[optB88-vdW//rev-vdW-DF2] dissociation of adsorbed CHCHCCHCHC into adsorbed CCHCHCCHC and H on Ru(10-11) (remark: the same calculation in rev-vdW-DF2 missed its lab check): Ea from the adsorbed reactant = 0.50 eV
[DD-PBE0 on HSE06 geometries] GaN, Co_{i}, charge +1, spin 1, about C3v symmetry, nucleus: Co with 6 N at 2.13 to 2.41 Å and 6 Ga at 2.26 to 2.56 Å, part of the defect and with the most spin (remark: not checked against measurements): ⁵⁹Co NQCC = -12.4 MHz
[HSE06-D3(BJ)//r²SCAN+rVV10] amorphous SiO2 with 4.1 OH/nm², reaction [C4H10O3P]* + Ru(chd)(CO)3 → [C4H10O3P]Ru(chd)(CO)2* + CO (Ru(chd)(CO)3 = tricarbonyl(1,3-cyclohexadiene)ruthenium) at a full inhibitor layer of butylphosphonic acid (bound by BuPO3H2 + OH* → PC4H10O3* + H2O; 3.4 per nm²), 1.45 nm² supercell (remark: not checked against measurements; one patch of a glass that a learned potential made; the slab has a lower form): ΔEr for forming the adsorbed products from the non-interacting reactants = 0.77 eV, overall energy change of reaction from isolated reactants to isolated products = 0.97 eV
[r2SCAN meta-GGA] H at the coincidence interface of Ir(111) with bcc Ta(110), one solute atom per 0.77 nm², matched at 6:5 surface cells, rotated by 19.5°, Ta strained by 0.8% and -1.3% (remark: this method missed its lab check; an idealized interface, with no sites tried inside the Ta; the conductor would break within itself first): Rice-Wang change in work of separation per solute atom, solute on the Ir fracture surface (negative if embrittling) = -0.27 eV, change in ideal work of separation per area, solute remaining on the Ir surface = -0.06 J m⁻²
[r2SCAN meta-GGA] amorphous gallium zinc oxide with an atomic Ga:Zn ratio of 5:1, Ga atom (neighbours O at 1.87, 1.91, 2.01 and 2.17 Å; nearest metal Ga at 2.73 Å; 1.85 Å from the defect) with the most spin in its sphere at an O vacancy holding one H (charge 0; as H on metal; the missing O was bonded to 3 Ga and 1 Zn; nearest metals Ga at 1.6 Å, Ga at 1.9 Å, Ga at 2.3 Å, Zn at 2.7 Å and Ga at 3.4 Å) (remark: not checked against measurements; a learned potential made the glass; this method's Ga and In couplings were 30 to 70% too small in two measured radicals; the isotropic part lacks core polarization; this form is never the stable one in HSE06): A_iso(⁶⁹Ga) = 2129 MHz, principal value of A(⁶⁹Ga) with the smallest magnitude = 2063 MHz, gallium-69 principal hyperfine parameter A of intermediate magnitude = 2065 MHz, principal value of A(⁶⁹Ga) with the largest magnitude = 2258 MHz
[B2GP-PLYP-D3(BJ)//ωB97X-D3(BJ)] gaseous AsF4, name: arsenic tetrafluoride (remark: not checked against measurements): vertical ionization energy = 11.60 eV, adiabatic ionization energy = 9.40 eV, VEA = 3.19 eV, adiabatic electron affinity (AEA) = 4.40 eV, vertical detachment energy (VDE) of the anion = 5.37 eV
[scalar-relativistic r²SCAN] As + Pb system (two neutral atoms in free space), lowest electronic state found, relative to the separated-atom limit (remark: not checked against measurements; lacks spin-orbit coupling, which matters here): interaction energy ΔE_int at 1.8 Å = 4.315 eV, interaction energy ΔE_int at 2 Å = -0.134 eV, interaction energy ΔE_int at 2.2 Å = -1.805 eV
[r²SCAN+rVV10 + harmonic transition-state theory on rescaled rev-vdW-DF2 geometries and vibrations] H diffusing outward at the Si-terminated (111) surface of TiSi2 in the C54 structure, axes a < b < c, the most weakly bound atom of an adsorbed layer of 10.3 H atoms/nm² (7 per cell), with the others left on the surface, from its most stable site up to 2.15 Å deep to that on the surface, no tunneling (remark: not checked against measurements; the clean surface is partly reconstructed; the shallow and deep sites lie at nearly one depth; the layer reconstructs the surface, and other reconstructions may be lower): log10 k (k in s⁻¹) at 200 °C = 8.2, log10 k (k in s⁻¹) at 300 °C = 9.1, log10 k (k in s⁻¹) at 400 °C = 9.7
[r2SCAN meta-GGA] Co-segregated Cu(001)/TiN(001) coincidence interface, area per solute 0.83 nm², supercell with 13:9 surface cells, rotation angle 33.7°, in-plane strains in TiN of 1.5% and 1.5% (remark: not checked against measurements; an idealized interface, with no sites tried inside the TiN): ΔE_seg^s, bulk Cu substitutional site → Cu fracture surface (negative if segregation is favored) = 0.07 eV
[LAK] orthorhombic Cd2Ba in Imma, crystal structure from r²SCAN, cell edges a, b, c in order of increasing length: ρ₀λ product along a (constant mean free path approximation) = 25.2 ×10⁻¹⁶ Ω m², ρ₀λ product along b (constant mean free path approximation) = 31.0 ×10⁻¹⁶ Ω m², ρ₀λ product along c (constant mean free path approximation) = 32.0 ×10⁻¹⁶ Ω m², ρλ product (constant mean free path, from the direction-averaged conductivity) = 29.1 ×10⁻¹⁶ Ω m²
[ωB97M-V//ωB97X-D3(BJ)] reactant complex for gas-phase oxidative addition of SiH2Cl2 to Ru(CH2CHCHCH2)(CO)2 to give RuH(CH2CHCHCH2)(SiHCl2)(CO)2, total electron spin 0 (remark: not checked against measurements): H_rel (298 K, separated reactants as zero) = -55.2 kJ mol⁻¹
[PBEsol ΔSCF on r²SCAN+rVV10 geometries] β-Si3N4 (0001) facet functionalized with NH2 at 6.0/nm² and NH at 6.0/nm², Br atom (bonded to Ti; accepting 2 H bonds from N; one of 4 alike) of intact adsorbed TiBr4, surface coverage 0.67 nm⁻² (remark: its lab check passed, but had no case like this; less sure, as electrons probably drifted into a level that the hole pulls down): Br 3d5/2 XPS binding energy referred to the vacuum level of the surface before adsorption and calibrated to a single measured peak = 72.91 eV
[HSE06 on r²SCAN+rVV10 geometries] Al-doped brookite TiO2 (2 Al on Ti sites and 1 oxygen vacancy per 16 f.u.), most favorable arrangement found, P1 symmetry, no external stress (remark: not checked against measurements; the brookite cell's phonons weren't tested): calculated bandgap energy = 4.03 eV
[PBEsol (partly with r²SCAN force constants) + T-matrix and Boltzmann transport] GaAs, Ru_{Ga}, q = +1, n_def = 1 × 10²⁰ cm⁻³, no scattering by free carriers (remark: the same calculation in r2SCAN missed its lab check on dopants that give free carriers; the defect's scattering is probably a little low; from a small supercell, whose images affect the defect strongly): κL (300 K, defect IFC perturbation only) = 29.7 W/m-K
[r²SCAN-D4//PBE0-D3(BJ)] gaseous CoCp(CO)(NH3) (remark: a ground state's spin is unsure): singlet–triplet energy difference E(S) − E(T) = -16.7 kJ mol⁻¹
[LAK on r²SCAN geometries] amorphous InGaZnO4 of low density (4.75 g/cm³), O atom (bonded to 1 In, 1 Ga and 1 Zn; 2.73 Å from the defect) at an O vacancy (charge +2; the missing O was bonded to 2 In, 1 Ga and 1 Zn; nearest metals Ga at 2.1 Å, In at 2.2 Å, In at 2.7 Å, Zn at 2.9 Å and Ga at 3.1 Å) (remark: such values missed their lab check; a learned potential made the glass; includes a lasting rearrangement of the glass): NQCC C_Q for ¹⁷O = 4.79 MHz